Computed values

We ran GGA-PBEsol on MgZnSiO4 in Imma (-1.2% uniaxial strain along [001]) and found that its atomic volume is 9.5 A^3/atom.
We ran GGA-PBEsol on rhombohedral CaSc₂NbO₆ in R32 and found that its atomic volume is 12.1 A^3/atom.
When orthorhombic InAlN₂ in Pna2₁ is calculated with r²SCAN, the atomic volume is 12.7 A^3/atom.
We ran MACE-MPA-0 (machine-learned potential) on Co2NiSi6 in I4/mmm (+2% uniaxial strain along [100]) and found that its atomic volume is 13.2 A^3/atom.